Computed values

With DFT-LDA, we obtain for arsenic incorporated on the silicon sublattice (5-fold site) in tetragonal CaZn4Si3 (P4/mmm) (16.7% As-doped) a density of states within about 0.4 eV of the Fermi energy of 0.221 states/eV per atom.
With DFT-LDA, we obtain for a neutral vacant iridium site (12-fold site) in tetragonal Y2Ir5P2 (P4/mmm) (cell size N_atoms = 36) a density of states within about 0.4 eV of the Fermi energy of 0.389 states/eV per atom.
Calculations on a neutral vacant platinum site (site 3 of 4) in monoclinic Y3Pt8Cu (Cm) (cell size N_atoms = 36) with r²SCAN yield a density of states within about 0.4 eV of the Fermi energy of 0.512 states/eV per atom.
With HSE, we obtain for phosphorus incorporated on the carbon sublattice in tetragonal SnSi4CGe4 (I-4m2) (1 of 5 replaced) a density of states within about 0.4 eV of the Fermi energy of 0.109 states/eV per atom.
Calculations on phosphorus incorporated on the nitrogen sublattice in hexagonal CrMo2CN2 (P-6m2) (1 of 8 replaced) with optB88-vdW (remark: doubtful) yield a density of states within about 0.4 eV of the Fermi energy of 0.491 states/eV per atom, a spin polarization near the Fermi level of -3.15 %, a net spin magnetisation per cell of 0.482 μB and a highest spin magnetic moment among all atomic sites of 2.108 μB.
With HSE, we obtain for a neutral vacant tungsten site (next to 4 Mo and 4 W) in orthorhombic W2Mo (Cmmm) (cell size N_atoms = 24) a density of states within about 0.4 eV of the Fermi energy of 0.448 states/eV per atom.
With HSE, we obtain for a neutral vacant phosphorus site in monoclinic La6SiP2Se3 (C2/m) (cell size N_atoms = 36) a density of states within about 0.4 eV of the Fermi energy of 0.313 states/eV per atom.
With r²SCAN+SOC, we obtain for phosphorus incorporated on the tellurium sublattice in trigonal Zr6RuTe2 (P31m) (1 of 6 replaced) a density of states within about 0.4 eV of the Fermi energy of 0.730 states/eV per atom.
Calculations on tetragonal Pt2CuGa (P4/mmm) with HSE yield a density of states within about 0.4 eV of the Fermi energy of 0.184 states/eV per atom.
Calculations on cadmium incorporated on the gold sublattice (site 3 of 4) in trigonal Au4In3Sb3 (P3m1) (8.33% Cd-doped) with r²SCAN (remark: doubtful) yield a density of states within about 0.4 eV of the Fermi energy of 0.347 states/eV per atom.
Calculations on tetragonal K3Cu2F7 (I4/mmm) with DFT-LDA yield a density of states within about 0.4 eV of the Fermi energy of 0.306 states/eV per atom and a highest spin magnetic moment among all atomic sites of 0.001 μB.
With r²SCAN, we obtain for Hf substituting for Ti (8-fold site) in Ti3Co5 (Cmmm) (1 in 12) a density of states within about 0.4 eV of the Fermi energy of 0.593 states/eV per atom, a spin polarization near the Fermi level of 1.14 %, a net spin magnetisation per cell of 7.691 μB and a highest spin magnetic moment among all atomic sites of 1.248 μB.
With WC, we obtain for a neutral vacant copper site (12-fold site) in hexagonal ZrCu5 (P6/mmm) (cell size N_atoms = 36) a density of states within about 0.4 eV of the Fermi energy of 0.717 states/eV per atom.
Calculations on oxygen incorporated on the sulfur sublattice (site 4 of 4) in monoclinic Sc5S7 (C2/m) (1 of 21 replaced) with DFT-LDA yield a density of states within about 0.4 eV of the Fermi energy of 0.264 states/eV per atom.
Calculations on Zr5Se5O3 (Cm) with BLYP yield a density of states within about 0.4 eV of the Fermi energy of 0.323 states/eV per atom.
With HSE, we obtain for selenium incorporated on the carbon sublattice in trigonal CV2 (P-3m1) (1 of 9 replaced) a density of states within about 0.4 eV of the Fermi energy of 0.414 states/eV per atom.
Calculations on a neutral Co vacancy (next to 11 Co and 1 Rh) in RhCo8 (I4/mmm) (27-atom cell) with GGA-PBEsol yield a density of states within about 0.4 eV of the Fermi energy of 1.221 states/eV per atom, a spin polarization near the Fermi level of -49.00 %, a net spin magnetisation per cell of 40.97 μB and a highest spin magnetic moment among all atomic sites of 1.796 μB.
With GGA-PBEsol, we obtain for palladium incorporated on the nickel sublattice (site 1 of 5) in tetragonal Cr3Ni12Zn (P4/mmm) (4.17% Pd-doped) a density of states within about 0.4 eV of the Fermi energy of 1.200 states/eV per atom, a spin polarization near the Fermi level of 50.36 %, a net spin magnetisation per cell of 9.458 μB and a highest spin magnetic moment among all atomic sites of 2.353 μB.
With GGA-PBEsol, we obtain for a neutral vacant tungsten site (site 3 of 3) in triclinic W2MoN3 (P1) (cell size N_atoms = 36) a density of states within about 0.4 eV of the Fermi energy of 0.450 states/eV per atom.
With r²SCAN, we obtain for monoclinic Nb2TaV2Al (C2/m) a density of states within about 0.4 eV of the Fermi energy of 0.980 states/eV per atom and an E_mix (ref. Nb2V3Al and Nb2Ta3Al, both R-3m) of -1.447 meV atom⁻¹.
Calculations on hexagonal TiPtAl (P6_3/mmc) with HSE yield a density of states within about 0.4 eV of the Fermi energy of 0.484 states/eV per atom.
Calculations on a neutral vacant silicon site (site 4 of 6) in monoclinic Si6GeSn5 (Cm) (cell size N_atoms = 36) with rev-vdW-DF2 yield a density of states within about 0.4 eV of the Fermi energy of 0.222 states/eV per atom.
With GGA-PBEsol, we obtain for antimony incorporated on the copper sublattice in orthorhombic SrCuO2 (1 of 8 replaced) a density of states within about 0.4 eV of the Fermi energy of 0.225 states/eV per atom.
Calculations on titanium incorporated on the niobium sublattice (14-fold site) in trigonal Ta2Nb2W7Mo (P3m1) (1 of 6 replaced) with r²SCAN+SOC (remark: doubtful) yield a density of states within about 0.4 eV of the Fermi energy of 0.506 states/eV per atom.